[r2SCAN] Hf3InN2 (No. 194), Bi atom occupying an In lattice site, 1 in 6: electronic density of states near the Fermi level (within about 0.4 eV) = 0.312 states/eV per atom
[HSE06] SnSi3 (No. 156), Ge atom occupying a Sn lattice site (site 2 of 2), 1 in 8: electronic density of states near the Fermi level (within about 0.4 eV) = 0.034 states/eV per atom
[PBEsol] NaLiMnBr4 (No. 82): net magnetic moment μ = 0.7 μ_B/atom
[r2SCAN] (100) Cu2InAlS4 surface (No. 121), 8.1 Å film: ionisation energy = 5.1 eV
[PBEsol] Ga4BP4Sb, (11-20) surface slab, about 8 Å thick (on the ordered crystal's own axes), with As for the outermost P: ionisation energy = 4.8 eV
[r2SCAN] BaPtSi3 (No. 107), Au atom occupying a Pt lattice site, 1 in 5: cell parameter a = 4.450 Å, length of lattice vector c = 10.06 Å, mean distance between the dopant and its 5 nearest neighbours = 2.599 Å, relative change in volume per atom = 1.016 %
[r2SCAN] Sr2Pt4Zn3In (No. 115), neutral In-on-Sr antisite, 30-atom cell: electronic density of states near the Fermi level (within about 0.4 eV) = 0.332 states/eV per atom
[r2SCAN] manganese aluminum (MnAl) (No. 123), (101) surface plane, 12.8 Å film: workfunction = 4.7 eV
[LDA] Hf3Zr3IrSb2 (No. 157), neutral Zr-on-Hf antisite, 27-atom cell: electronic density of states near the Fermi level (within about 0.4 eV) = 0.784 states/eV per atom
[vdW-DF-C09] TiCoGe, (10-10) film, about 10 Å thick (on the ordered crystal's own axes), with Pd for the outermost Co: electronic density of states near the Fermi level (within about 0.2 eV) = 0.866 states/eV per atom
[r2SCAN+D3(BJ)] Mg2Sc2Ir4B (I4/mmm), Cd substituting for Mg, 1 in 8: electronic density of states near the Fermi level (within about 0.4 eV) = 0.261 states/eV per atom
[HISS] AuIn3SnSb (No. 25), Bi atom occupying a Sn lattice site, 1 in 4: electronic density of states near the Fermi level (within about 0.4 eV) = 0.398 states/eV per atom
[HSE06] gallium niobate (GaNbO4) (No. 30), (010) surface plane, 9.3 Å film: specific surface energy = 1.3 J m-2
[PBEsol] HfCuGeSi (No. 129), neutral Hf interstitial, 32-atom cell, from the pure elements: formation energy E_f = 3.3 eV
[r2SCAN+rVV10] Mn5Si3-type Zr5Si3, Pt atom occupying a Si lattice site, 1 in 12: electronic density of states near the Fermi level (within about 0.4 eV) = 0.581 states/eV per atom
[r2SCAN] trinickel tetrasulfide (Ni3S4) (No. 141), Cr atom occupying a Ni lattice site (4-fold site), 1 in 12: substitution energy = 0.3 eV
[HLE17] Hf2S3Te (No. 6), 2D form, 2 layers (remark: doubtful): E_vac − E_CBM = 6.1 eV
[MS-PBEl] (311) L12 TaIr3 surface (No. 221), 7.0 Å film: workfunction = 4.6 eV
[HISS] Ti2MoMn3, (110) film, about 8 Å thick, with Re for the outermost Mn: electronic density of states near the Fermi level (within about 0.2 eV) = 0.495 states/eV per atom
[r2SCAN] Mn5Co6Ge (No. 71), neutral Ge-on-Mn antisite (site 2 of 3), 24-atom cell: mean outward displacement of first-shell atoms from the defect site = -0.009 Å, largest host-atom relaxation distance = 0.057 Å
[r2SCAN+D3(BJ)-ATM] Sb10Se3 (R-3m), neutral Sb vacancy (site 3 of 5), 52-atom cell, Sb-rich (remark: doubtful: it includes the strain energy of another functional's geometry): formation energy E_f = 1.9 eV
[mBEEF] (010) TiCo2NiSi2 surface (No. 11), 7.3 Å film: workfunction = 4.7 eV
[PBEsol] (11-20) Mg2LaZn2Sn2 surface (No. 166), 11.7 Å film (remark: doubtful): electronic density of states near the Fermi level (within about 0.2 eV) = 0.406 states/eV per atom
[LDA] BiTeSe4 (No. 2), Ge atom occupying a Bi lattice site, 1 in 6: electronic density of states near the Fermi level (within about 0.4 eV) = 0.501 states/eV per atom